Relaxed structures from a DFT study of Al(CH3)3 adsorbed on Al/Ni-terminated NiAl(110) precovered with 1.2 iPr-dad per nm²

They can include metastable forms and reference structures, such as a clean host or a free molecule. Learned potentials proposed many of the starting structures, and made any amorphous part.

A slab (Al57C19H41N4Ni56), relaxed in rev-vdW-DF2 with the first 56 atoms held:
177
Lattice="14.112 0 0 -4.704 11.6418 0 0 0 27.5" pbc="T T F"
Ni 0 0 6
Ni 7.056 0 6
Al 4.704 0.832 6
Al 11.76 0.832 6
Ni 2.352 1.663 6
Ni 9.408 1.663 6
Al 0 2.495 6
Al 7.056 2.495 6
Ni 4.704 3.326 6
Ni 11.76 3.326 6
Al 2.352 4.158 6
Al 9.408 4.158 6
Ni 0 4.989 6
Ni 7.056 4.989 6
Al -2.352 5.821 6
Al 4.704 5.821 6
Ni 2.352 6.652 6
Ni 9.408 6.652 6
Al 0 7.484 6
Al 7.056 7.484 6
Ni -2.352 8.316 6
Ni 4.704 8.316 6
Al 2.352 9.147 6
Al 9.408 9.147 6
Ni 0 9.979 6
Ni 7.056 9.979 6
Al -2.352 10.81 6
Al 4.704 10.81 6
Ni 3.528 0 8.037
Ni 10.584 0 8.037
Al 1.176 0.832 8.037
Al 8.232 0.832 8.037
Ni 5.88 1.663 8.037
Ni 12.936 1.663 8.037
Al 3.528 2.495 8.037
Al 10.584 2.495 8.037
Ni 1.176 3.326 8.037
Ni 8.232 3.326 8.037
Al -1.176 4.158 8.037
Al 5.88 4.158 8.037
Ni 3.528 4.989 8.037
Ni 10.584 4.989 8.037
Al 1.176 5.821 8.037
Al 8.232 5.821 8.037
Ni -1.176 6.652 8.037
Ni 5.88 6.652 8.037
Al 3.528 7.484 8.037
Al 10.584 7.484 8.037
Ni 1.176 8.316 8.037
Ni 8.232 8.316 8.037
Al -1.176 9.147 8.037
Al 5.88 9.147 8.037
Ni -3.528 9.979 8.037
Ni 3.528 9.979 8.037
Al 1.176 10.81 8.037
Al 8.232 10.81 8.037
Ni 7.075 0.008 10
Al 4.703 0.833 10.022
Ni 2.331 1.652 10.011
Ni 9.426 1.679 10.044
Al -0.024 2.465 10.032
Ni 11.745 3.299 10.006
Al 9.404 4.182 10.024
Ni 9.411 6.657 10.021
Al 9.416 9.13 10.023
Ni 7.083 9.986 10.006
Ni 9.38 11.634 10.028
Al 11.727 0.808 10.12
Al 7.054 2.51 10.053
Ni 4.715 3.371 10.148
Al 2.351 4.14 10.061
Ni 0.004 4.981 10.072
Ni 7.02 5.004 10.116
Al -2.346 5.821 10.068
Al 4.688 5.833 10.114
Al 0.019 7.476 10.125
Al 7.053 7.479 10.069
Ni -2.316 8.299 10.114
Ni 4.702 8.334 10.068
Al 2.345 9.164 10.052
Al -2.359 10.804 10.054
Al 4.753 10.861 10.079
Ni 2.356 6.66 10.186
Ni -0.015 9.939 10.151
Ni 3.545 0.009 11.94
Ni 5.84 1.66 11.945
Ni 1.103 3.242 11.946
Ni 8.29 3.347 11.942
Ni -3.578 9.973 11.935
Ni 3.569 10.045 11.923
Ni 12.919 1.619 12.034
Ni 10.565 4.984 11.965
Ni 8.257 8.354 11.967
Al 5.952 9.213 12.035
Al 8.185 0.897 12.104
Al 3.471 2.441 12.139
Al 10.583 2.546 12.137
Al -1.237 4.08 12.069
Ni 3.476 4.907 12.084
Ni 5.931 6.612 12.06
Ni -1.231 6.662 12.061
Ni 1.243 8.407 12.101
Al 1.219 10.871 12.143
Al 1.171 0.796 12.172
Al 1.16 5.699 12.17
Al 8.272 5.849 12.165
Al 10.543 7.474 12.18
Al 3.56 7.612 12.18
Al 8.25 10.797 12.159
Al -1.284 9.18 12.333
Ni 10.561 0.082 12.413
Al 5.996 4.112 12.378
N 0.095 6.39 13.622
N 4.636 6.9 13.622
C 3.877 5.693 13.973
C 0.799 7.625 14.001
Al 11.991 0.931 14.297
N 5.663 4.042 14.323
H -0.834 4.652 14.269
H 5.573 8.619 14.3
N -1.054 9.207 14.271
H 4.568 10.723 14.328
C 5.237 11.587 14.433
H 2.95 5.937 14.505
H -2.544 10.609 14.477
H 6.403 2.117 14.597
H 8.293 3.724 14.64
C 4.49 4.559 14.617
H 1.723 7.414 14.554
C 0.119 8.726 14.631
H 9.334 0.792 14.789
C -0.361 5.53 14.763
C 5.124 7.719 14.779
H 4.327 0.135 14.916
H 7.029 6.684 14.918
H 10.927 3.285 15.017
H 1.474 4.384 14.986
H -2.239 6.584 15.002
H 8.612 10.316 14.969
H 3.257 8.792 15.117
C -1.797 10.145 15.146
C 6.303 3.038 15.206
H 5.899 11.281 15.276
C 8.492 11.349 15.335
H 0.093 0.156 15.37
H 3.886 4.096 15.412
C 11.566 2.501 15.452
H 0.66 9.212 15.462
C 7.713 3.52 15.555
C 0.782 4.972 15.609
C -1.43 6.177 15.626
C 6.236 7.056 15.582
H 12.518 2.975 15.745
C 4.001 8.215 15.689
C -0.93 11.263 15.719
H -3.205 8.62 15.815
H 8.245 2.746 16.129
H 1.338 5.773 16.125
H 3.12 0.356 16.213
H 4.521 2.286 16.246
H 7.679 4.441 16.156
H 5.852 6.214 16.179
H -1.009 6.99 16.235
H 3.497 7.38 16.202
C -2.559 9.4 16.242
H -1.858 5.428 16.31
H 6.676 7.788 16.277
H 11.083 2.144 16.38
H 0.374 4.305 16.384
H 8.121 11.296 16.376
C 5.515 2.699 16.465
H 4.418 8.875 16.465
H -0.215 10.902 16.476
H -3.199 10.109 16.787
H 6.071 1.935 17.028
H -1.868 8.932 16.961
H 5.396 3.577 17.121

A slab (Al57C19H41N4Ni56), relaxed in rev-vdW-DF2 with the first 56 atoms held:
177
Lattice="14.112 0 0 -4.704 11.6418 0 0 0 27.5" pbc="T T F"
Ni 0 0 6
Ni 7.056 0 6
Al 4.704 0.832 6
Al 11.76 0.832 6
Ni 2.352 1.663 6
Ni 9.408 1.663 6
Al 0 2.495 6
Al 7.056 2.495 6
Ni 4.704 3.326 6
Ni 11.76 3.326 6
Al 2.352 4.158 6
Al 9.408 4.158 6
Ni 0 4.989 6
Ni 7.056 4.989 6
Al -2.352 5.821 6
Al 4.704 5.821 6
Ni 2.352 6.652 6
Ni 9.408 6.652 6
Al 0 7.484 6
Al 7.056 7.484 6
Ni -2.352 8.316 6
Ni 4.704 8.316 6
Al 2.352 9.147 6
Al 9.408 9.147 6
Ni 0 9.979 6
Ni 7.056 9.979 6
Al -2.352 10.81 6
Al 4.704 10.81 6
Ni 3.528 0 8.037
Ni 10.584 0 8.037
Al 1.176 0.832 8.037
Al 8.232 0.832 8.037
Ni 5.88 1.663 8.037
Ni 12.936 1.663 8.037
Al 3.528 2.495 8.037
Al 10.584 2.495 8.037
Ni 1.176 3.326 8.037
Ni 8.232 3.326 8.037
Al -1.176 4.158 8.037
Al 5.88 4.158 8.037
Ni 3.528 4.989 8.037
Ni 10.584 4.989 8.037
Al 1.176 5.821 8.037
Al 8.232 5.821 8.037
Ni -1.176 6.652 8.037
Ni 5.88 6.652 8.037
Al 3.528 7.484 8.037
Al 10.584 7.484 8.037
Ni 1.176 8.316 8.037
Ni 8.232 8.316 8.037
Al -1.176 9.147 8.037
Al 5.88 9.147 8.037
Ni -3.528 9.979 8.037
Ni 3.528 9.979 8.037
Al 1.176 10.81 8.037
Al 8.232 10.81 8.037
Al 4.711 0.813 10.026
Ni 2.382 1.678 10.018
Al 0.022 2.523 10.024
Ni 4.686 3.308 10.026
Ni 11.778 3.345 10.011
Al 9.406 4.16 10.025
Ni 0.013 5.009 10.032
Ni 7.033 4.976 10.008
Al 4.677 5.792 10.033
Ni 2.332 6.636 10.018
Al -0.006 7.501 10.031
Ni -0.001 9.977 10.023
Ni 0 0.004 10.066
Al 11.762 0.857 10.056
Ni 9.392 1.622 10.149
Al 7.051 2.483 10.061
Al 2.352 4.158 10.051
Al -2.346 5.834 10.069
Al 7.055 7.465 10.053
Ni -2.384 8.334 10.116
Ni 4.705 8.313 10.073
Al 2.356 9.147 10.077
Al 9.387 9.152 10.121
Al -2.355 10.808 10.075
Al 4.716 10.804 10.12
Ni 2.384 11.626 10.117
Ni 9.426 6.699 10.164
Ni 7.05 9.982 10.179
Ni 5.815 1.65 11.945
Ni 13.02 1.761 11.94
Ni 8.247 3.337 11.948
Ni 10.559 4.973 11.946
Ni 5.81 6.572 11.935
Ni 3.555 0.043 11.967
Ni 1.18 3.368 11.98
Ni 3.498 4.929 12.025
Ni -1.1 6.665 11.96
Ni 1.151 8.278 11.971
Ni 10.644 0.09 12.073
Al 1.237 0.907 12.066
Al 10.633 2.55 12.138
Al 8.176 5.76 12.133
Al 3.466 7.401 12.078
Ni 8.139 8.232 12.085
Ni -3.475 9.941 12.057
Ni 3.474 10 12.068
Al 3.526 2.5 12.241
Al 5.867 4.113 12.161
Al -1.175 4.204 12.183
Al 1.19 5.819 12.224
Al 5.845 9.025 12.187
Al -1.134 9.174 12.182
Al 1.135 10.786 12.168
Al 8.258 10.949 12.164
Al 8.115 0.872 12.361
Al 10.714 7.443 12.363
N 4.794 9.751 13.634
N 9.33 10.238 13.608
C 8.542 9.057 13.953
C 5.539 10.978 13.961
H 0.96 0.256 14.3
N 8.438 0.959 14.304
N 10.284 7.343 14.269
H 3.966 7.992 14.363
H 7.556 2.82 14.543
H 11.05 5.416 14.479
C 9.094 7.863 14.518
H 7.622 9.313 14.493
H 6.467 10.752 14.5
C 9.604 0.45 14.621
H 5.806 1.072 14.74
Al 3.245 4.465 14.661
C 4.317 8.949 14.811
H 2.346 9.871 14.836
C -4.285 11.047 14.769
H 3.321 1.722 14.886
H 5.428 5.928 14.949
H -1.258 7.079 14.886
H 12.746 0.631 14.983
H 5.856 4.212 15.014
H -2.474 9.873 15.013
H 1.683 2.399 15.075
C 10.843 6.282 15.142
H 1.897 6.755 15.084
C 7.756 1.937 15.183
C 2.754 2.595 15.249
H 0.812 5.353 15.172
H 8.431 7.353 15.234
C 5.086 4.946 15.308
H 6.236 8.037 15.3
H 10.18 0.903 15.443
C 1.838 5.697 15.386
C 3.134 9.571 15.543
C 13.412 0.016 15.61
C 6.406 1.362 15.618
C -3.271 10.31 15.633
C -1.931 6.768 15.701
C 5.427 8.59 15.797
H 8.973 5.382 15.851
H 9.532 2.852 16.075
H 3.445 10.453 16.122
H 8.116 10.885 16.128
H 5.839 2.118 16.18
C 9.908 5.81 16.247
H 2.71 8.837 16.246
H -3.747 9.503 16.211
H 6.542 0.476 16.257
H 2.913 2.634 16.347
H -1.435 5.958 16.257
H 5.842 9.486 16.286
H -2.815 11.016 16.344
H -0.262 0.669 16.38
C 8.578 2.397 16.379
H 5.067 4.97 16.416
H -2.076 7.623 16.379
H 1.958 5.667 16.488
H 5.018 7.94 16.584
H 10.417 5.024 16.822
H 8.002 3.161 16.922
H 9.654 6.622 16.949
H 8.785 1.573 17.081

A slab (Al57C19H41N4Ni56), relaxed in rev-vdW-DF2 with the first 56 atoms held:
177
Lattice="14.112 0 0 -4.704 11.6418 0 0 0 27.5" pbc="T T F"
Ni 0 0 6
Ni 7.056 0 6
Al 4.704 0.832 6
Al 11.76 0.832 6
Ni 2.352 1.663 6
Ni 9.408 1.663 6
Al 0 2.495 6
Al 7.056 2.495 6
Ni 4.704 3.326 6
Ni 11.76 3.326 6
Al 2.352 4.158 6
Al 9.408 4.158 6
Ni 0 4.989 6
Ni 7.056 4.989 6
Al -2.352 5.821 6
Al 4.704 5.821 6
Ni 2.352 6.652 6
Ni 9.408 6.652 6
Al 0 7.484 6
Al 7.056 7.484 6
Ni -2.352 8.316 6
Ni 4.704 8.316 6
Al 2.352 9.147 6
Al 9.408 9.147 6
Ni 0 9.979 6
Ni 7.056 9.979 6
Al -2.352 10.81 6
Al 4.704 10.81 6
Ni 3.528 0 8.037
Ni 10.584 0 8.037
Al 1.176 0.832 8.037
Al 8.232 0.832 8.037
Ni 5.88 1.663 8.037
Ni 12.936 1.663 8.037
Al 3.528 2.495 8.037
Al 10.584 2.495 8.037
Ni 1.176 3.326 8.037
Ni 8.232 3.326 8.037
Al -1.176 4.158 8.037
Al 5.88 4.158 8.037
Ni 3.528 4.989 8.037
Ni 10.584 4.989 8.037
Al 1.176 5.821 8.037
Al 8.232 5.821 8.037
Ni -1.176 6.652 8.037
Ni 5.88 6.652 8.037
Al 3.528 7.484 8.037
Al 10.584 7.484 8.037
Ni 1.176 8.316 8.037
Ni 8.232 8.316 8.037
Al -1.176 9.147 8.037
Al 5.88 9.147 8.037
Ni -3.528 9.979 8.037
Ni 3.528 9.979 8.037
Al 1.176 10.81 8.037
Al 8.232 10.81 8.037
Al 4.713 0.813 10.027
Ni 2.383 1.678 10.018
Al 0.023 2.523 10.024
Ni 4.687 3.308 10.026
Ni 11.778 3.344 10.012
Al 9.406 4.159 10.025
Ni 0.013 5.009 10.032
Ni 7.034 4.975 10.01
Al 4.678 5.792 10.034
Ni 2.332 6.635 10.017
Al -0.005 7.501 10.03
Ni 0 9.977 10.022
Ni 0 0.004 10.066
Al 11.762 0.857 10.057
Ni 9.393 1.622 10.148
Al 7.053 2.483 10.061
Al 2.352 4.157 10.051
Al -2.346 5.833 10.069
Al 7.056 7.465 10.054
Ni -2.383 8.333 10.116
Ni 4.706 8.311 10.073
Al 2.357 9.147 10.077
Al 9.388 9.152 10.12
Al -2.354 10.808 10.075
Al 4.717 10.803 10.119
Ni 2.385 11.625 10.118
Ni 9.426 6.697 10.161
Ni 7.051 9.981 10.179
Ni 5.818 1.649 11.945
Ni 13.02 1.761 11.94
Ni 8.248 3.336 11.949
Ni 10.559 4.973 11.947
Ni 5.811 6.57 11.935
Ni 3.556 0.042 11.966
Ni 1.182 3.368 11.981
Ni 3.498 4.927 12.026
Ni -1.1 6.665 11.958
Ni 1.152 8.277 11.971
Ni 10.641 0.087 12.072
Al 1.238 0.907 12.064
Al 10.634 2.548 12.139
Al 8.178 5.761 12.136
Al 3.467 7.399 12.078
Ni 8.147 8.233 12.084
Ni -3.475 9.943 12.056
Ni 3.476 9.999 12.068
Al 3.528 2.498 12.24
Al 5.868 4.112 12.162
Al -1.175 4.203 12.183
Al 1.19 5.819 12.224
Al 5.848 9.021 12.187
Al -1.134 9.174 12.179
Al 1.137 10.785 12.169
Al 8.257 10.948 12.164
Al 8.119 0.872 12.363
Al 10.711 7.443 12.36
N 4.796 9.747 13.633
N 9.331 10.239 13.607
C 8.553 9.05 13.957
C 5.541 10.974 13.96
H 0.945 0.27 14.291
N 8.444 0.957 14.307
N 10.307 7.351 14.275
H 3.968 7.987 14.361
H 7.559 2.814 14.543
H 11.128 5.452 14.487
C 9.127 7.874 14.547
H 7.634 9.303 14.499
H 6.469 10.745 14.498
C 9.605 0.442 14.628
Al 3.265 4.45 14.662
H 5.812 1.066 14.755
C 4.319 8.944 14.809
H 2.349 9.868 14.838
C -4.287 11.055 14.765
H 3.341 1.703 14.879
H -1.226 7.168 14.894
H 12.736 0.625 14.987
H 5.879 4.204 15.009
H 5.445 5.919 14.954
H -2.463 9.9 14.999
H 1.706 2.387 15.081
C 10.898 6.311 15.15
H 1.911 6.734 15.098
C 7.762 1.935 15.186
C 2.78 2.578 15.247
H 0.832 5.327 15.18
C 5.106 4.934 15.307
H 8.485 7.38 15.294
H 6.239 8.03 15.294
C 1.857 5.674 15.395
H 10.177 0.886 15.458
C 3.137 9.564 15.543
C 13.409 0.016 15.611
C 6.417 1.358 15.629
C -3.258 10.334 15.623
C -1.889 6.833 15.708
C 5.431 8.583 15.793
H 9.046 5.38 15.861
H 9.542 2.855 16.066
H 3.448 10.444 16.125
H 8.122 10.88 16.132
H 5.852 2.114 16.193
H 2.712 8.829 16.244
H -3.722 9.527 16.211
H 6.558 0.473 16.268
H 2.948 2.615 16.343
C 9.978 5.815 16.256
H -1.368 6.034 16.257
H 5.847 9.478 16.282
H -2.802 11.049 16.325
H -0.266 0.673 16.378
C 8.588 2.403 16.376
H 5.087 4.95 16.416
H -2.057 7.679 16.393
H 1.978 5.639 16.497
H 5.023 7.932 16.581
H 10.502 5.029 16.819
H 8.014 3.171 16.915
H 9.72 6.613 16.972
H 8.796 1.584 17.084

A slab (Al57C19H41N4Ni56), relaxed in rev-vdW-DF2 with the first 56 atoms held:
177
Lattice="14.112 0 0 -4.704 11.6418 0 0 0 27.5" pbc="T T F"
Ni 0 0 6
Ni 7.056 0 6
Al 4.704 0.832 6
Al 11.76 0.832 6
Ni 2.352 1.663 6
Ni 9.408 1.663 6
Al 0 2.495 6
Al 7.056 2.495 6
Ni 4.704 3.326 6
Ni 11.76 3.326 6
Al 2.352 4.158 6
Al 9.408 4.158 6
Ni 0 4.989 6
Ni 7.056 4.989 6
Al -2.352 5.821 6
Al 4.704 5.821 6
Ni 2.352 6.652 6
Ni 9.408 6.652 6
Al 0 7.484 6
Al 7.056 7.484 6
Ni -2.352 8.316 6
Ni 4.704 8.316 6
Al 2.352 9.147 6
Al 9.408 9.147 6
Ni 0 9.979 6
Ni 7.056 9.979 6
Al -2.352 10.81 6
Al 4.704 10.81 6
Ni 3.528 0 8.037
Ni 10.584 0 8.037
Al 1.176 0.832 8.037
Al 8.232 0.832 8.037
Ni 5.88 1.663 8.037
Ni 12.936 1.663 8.037
Al 3.528 2.495 8.037
Al 10.584 2.495 8.037
Ni 1.176 3.326 8.037
Ni 8.232 3.326 8.037
Al -1.176 4.158 8.037
Al 5.88 4.158 8.037
Ni 3.528 4.989 8.037
Ni 10.584 4.989 8.037
Al 1.176 5.821 8.037
Al 8.232 5.821 8.037
Ni -1.176 6.652 8.037
Ni 5.88 6.652 8.037
Al 3.528 7.484 8.037
Al 10.584 7.484 8.037
Ni 1.176 8.316 8.037
Ni 8.232 8.316 8.037
Al -1.176 9.147 8.037
Al 5.88 9.147 8.037
Ni -3.528 9.979 8.037
Ni 3.528 9.979 8.037
Al 1.176 10.81 8.037
Al 8.232 10.81 8.037
Al 11.773 0.806 10.046
Al 4.705 0.854 10.042
Ni 9.418 1.679 10.026
Al 0.024 2.483 10.049
Ni 4.702 3.325 10.002
Al 2.346 4.162 10.017
Ni -0.019 5.002 10.034
Al 4.684 5.822 10.039
Al 7.033 7.516 10.025
Al 9.386 9.171 10.033
Ni 7.036 9.988 10.041
Al -2.339 10.81 10.015
Ni 0.028 0.022 10.067
Ni 7.046 0.017 10.08
Ni 2.343 1.646 10.077
Al 7.086 2.539 10.069
Ni 11.782 3.294 10.069
Al 9.425 4.17 10.087
Ni 7.092 5.033 10.073
Al 11.738 5.806 10.07
Ni 2.33 6.69 10.144
Al -0.043 7.472 10.083
Ni -2.404 8.289 10.072
Ni 4.647 8.321 10.116
Al 2.337 9.154 10.132
Ni 0.045 9.982 10.069
Al 4.674 10.801 10.076
Ni 9.413 6.648 10.169
Ni 3.494 0.023 11.943
Ni 5.894 1.715 11.944
Ni 3.481 4.962 11.94
Ni 5.857 6.658 11.92
Ni -3.513 10.056 11.922
Ni 13.009 1.596 12.019
Ni 1.269 3.296 11.956
Ni 8.183 8.373 11.95
Ni 5.872 11.593 11.972
Al 8.271 0.91 12.087
Al 10.667 2.322 12.13
Ni 8.265 3.398 12.085
Al -1.012 4.02 12.129
Al 5.821 4.178 12.09
Ni 10.834 4.668 12.077
Al 1.129 5.763 12.148
Ni -1.267 6.588 12.067
Ni 1.095 8.225 12.073
Al -1.195 9.202 12.057
Ni 3.532 9.98 12.105
Al 3.578 2.494 12.18
Al 8.136 5.96 12.223
Al 10.481 7.65 12.211
Al 5.875 9.138 12.202
Al 8.242 10.802 12.171
Al 1.12 10.928 12.184
Al 3.579 7.441 12.36
Al 1.204 0.833 12.549
N 2.153 10.206 13.639
N 8.624 4.838 13.692
N -2.737 6.828 13.69
C 10.005 4.601 13.94
C 11.158 5.449 13.955
C 1.451 8.958 13.989
H 7.52 0.393 14.335
N 3.295 7.377 14.302
H -1.75 8.522 14.368
H 2.24 0.169 14.525
Al 13.383 1.261 14.463
H 10.2 3.674 14.503
H 6.733 4.913 14.527
H 11.978 4.975 14.508
H 0.509 9.171 14.518
H 4.793 5.993 14.553
H 7.467 2.557 14.718
C 2.153 7.899 14.68
C 1.42 0.868 14.762
C -2.232 7.644 14.844
C 2.481 11.085 14.807
C 7.752 4.697 14.904
H 2.62 4.792 14.875
H 5.134 0.16 15.037
H 1.869 1.832 15.047
H -0.392 6.497 15.03
H 4.488 10.288 15.021
H 8.035 10.343 14.96
H 9.984 8.686 15.092
H -0.288 3.743 15.235
C 4.012 6.437 15.197
C 7.78 11.346 15.342
H 6.684 11.448 15.26
C 7.743 3.289 15.491
H 8.053 6.759 15.533
C -0.859 2.88 15.617
H 1.658 7.478 15.57
H 0.967 0.409 15.663
C 3.127 5.3 15.71
C -1.174 6.928 15.676
C 10.745 8.187 15.711
C 3.633 10.566 15.655
C 1.258 11.425 15.66
H 12.207 3.197 15.774
H 8.719 3.007 15.919
C 8.111 5.744 15.952
H 5.372 7.968 15.955
H 3.754 4.558 16.229
H 3.328 9.688 16.242
H 0.903 10.553 16.231
H 7 3.235 16.302
H 9.133 5.573 16.327
H -1.603 6.123 16.291
C 4.698 7.187 16.337
H 10.265 7.386 16.287
H 6.227 0.566 16.387
H 2.37 5.648 16.431
H -0.705 7.651 16.362
H -2.966 8.926 16.423
H 3.959 11.344 16.364
H 8.04 11.359 16.419
H -0.453 2.63 16.614
H 7.428 5.677 16.811
H 5.288 6.484 16.943
H 3.956 7.659 17.001

A slab (Al57C19H41N4Ni56), relaxed in rev-vdW-DF2 with the first 56 atoms held:
177
Lattice="14.112 0 0 -4.704 11.6418 0 0 0 27.5" pbc="T T F"
Ni 0 0 6
Ni 7.056 0 6
Al 4.704 0.832 6
Al 11.76 0.832 6
Ni 2.352 1.663 6
Ni 9.408 1.663 6
Al 0 2.495 6
Al 7.056 2.495 6
Ni 4.704 3.326 6
Ni 11.76 3.326 6
Al 2.352 4.158 6
Al 9.408 4.158 6
Ni 0 4.989 6
Ni 7.056 4.989 6
Al -2.352 5.821 6
Al 4.704 5.821 6
Ni 2.352 6.652 6
Ni 9.408 6.652 6
Al 0 7.484 6
Al 7.056 7.484 6
Ni -2.352 8.316 6
Ni 4.704 8.316 6
Al 2.352 9.147 6
Al 9.408 9.147 6
Ni 0 9.979 6
Ni 7.056 9.979 6
Al -2.352 10.81 6
Al 4.704 10.81 6
Ni 3.528 0 8.037
Ni 10.584 0 8.037
Al 1.176 0.832 8.037
Al 8.232 0.832 8.037
Ni 5.88 1.663 8.037
Ni 12.936 1.663 8.037
Al 3.528 2.495 8.037
Al 10.584 2.495 8.037
Ni 1.176 3.326 8.037
Ni 8.232 3.326 8.037
Al -1.176 4.158 8.037
Al 5.88 4.158 8.037
Ni 3.528 4.989 8.037
Ni 10.584 4.989 8.037
Al 1.176 5.821 8.037
Al 8.232 5.821 8.037
Ni -1.176 6.652 8.037
Ni 5.88 6.652 8.037
Al 3.528 7.484 8.037
Al 10.584 7.484 8.037
Ni 1.176 8.316 8.037
Ni 8.232 8.316 8.037
Al -1.176 9.147 8.037
Al 5.88 9.147 8.037
Ni -3.528 9.979 8.037
Ni 3.528 9.979 8.037
Al 1.176 10.81 8.037
Al 8.232 10.81 8.037
Al 4.721 0.844 10.04
Al 11.776 0.841 10.04
Ni 2.359 1.66 10.023
Ni 9.413 1.657 10.023
Al 0 2.491 10.038
Al 7.054 2.489 10.039
Ni 4.699 3.326 10.009
Ni 11.76 3.326 10.007
Al 9.399 4.15 10.05
Al 4.693 5.826 10.03
Al 11.751 5.827 10.034
Ni -4.684 11.632 10.019
Ni 2.373 11.635 10.02
Al 2.34 4.15 10.052
Ni 7.067 5.024 10.146
Ni 2.306 6.651 10.104
Ni 9.365 6.651 10.106
Al -0.016 7.485 10.127
Al 7.044 7.485 10.127
Ni -2.33 8.324 10.094
Ni 4.732 8.324 10.092
Al 2.339 9.132 10.078
Al 9.391 9.13 10.082
Ni -0.009 9.972 10.079
Ni 7.045 9.969 10.08
Al -2.349 10.824 10.054
Al 4.707 10.823 10.053
Ni 0.009 5.026 10.153
Ni 3.536 4.95 11.936
Ni 10.594 4.95 11.937
Ni 10.622 0.048 11.953
Ni 3.569 0.055 11.952
Ni 5.903 1.664 11.987
Ni 12.962 1.662 11.98
Ni 1.166 3.275 11.959
Ni 8.223 3.274 11.95
Ni -3.524 9.999 11.974
Ni 3.537 10.002 11.974
Al -1.198 4.08 12.138
Al 5.86 4.082 12.129
Ni -1.254 6.537 12.064
Ni 5.806 6.531 12.051
Al 3.516 7.5 12.12
Al 10.568 7.498 12.132
Ni 1.178 8.286 12.095
Ni 8.227 8.288 12.111
Al 1.227 10.866 12.091
Al 8.279 10.862 12.094
Al 1.206 0.822 12.19
Al 8.261 0.823 12.202
Al 3.533 2.496 12.181
Al 10.59 2.495 12.163
Al -1.212 9.265 12.194
Al 5.842 9.256 12.203
Al 1.273 5.765 12.372
Al 8.328 5.762 12.37
N -0.17 8.523 13.64
N 6.856 8.49 13.656
C -0.933 7.323 13.965
C 6.117 7.266 13.969
N 7.93 5.636 14.288
N 0.866 5.676 14.294
H 0.602 10.3 14.378
H 7.576 10.277 14.423
H 1.664 3.764 14.508
H 9.066 3.917 14.451
C -0.342 6.155 14.547
H 5.161 7.477 14.475
H -1.885 7.551 14.47
C 6.739 6.121 14.58
H 3.46 5.435 14.756
C 0.213 9.358 14.823
C 7.203 9.323 14.854
H 11.307 1.008 14.997
H 2.188 8.477 15.005
H 9.19 8.473 15.068
H 5.169 10.088 15.093
H -1.799 10.168 15.073
C 1.481 4.645 15.157
C 8.58 4.622 15.151
H -4.404 11.406 15.177
H -0.99 5.628 15.265
H 6.125 5.602 15.334
H 10.374 5.84 15.304
H 11.5 2.714 15.38
H 6.833 3.344 15.419
H 1.279 1.164 15.602
C 2.845 5.156 15.628
C 1.337 8.746 15.65
C 8.319 8.719 15.695
C -0.988 9.744 15.687
C 5.979 9.664 15.708
C 11.473 1.706 15.834
C 0.568 0.426 16.016
H -0.33 3.748 15.972
C 7.626 3.815 16.023
C 9.689 5.29 15.969
H 3.376 4.366 16.182
H 0.996 7.843 16.179
H 7.977 7.802 16.198
H 5.594 8.78 16.24
H -1.384 8.882 16.248
C 0.617 4.192 16.326
H 2.734 6.038 16.279
H 1.682 9.47 16.405
H -0.684 10.506 16.42
H 10.588 1.676 16.493
H 8.196 3.01 16.51
H 10.266 4.526 16.511
H 8.637 9.43 16.473
H 6.253 10.411 16.468
H 9.273 5.998 16.702
Al 13.141 1.351 16.821
H 7.162 4.419 16.819
H -3.574 11.472 16.754
H 1.17 3.436 16.901
H 0.367 5.017 17.014
C 13.213 1.877 18.717
H 12.718 2.844 18.898
H 0.126 1.941 19.115
H 12.678 1.137 19.338
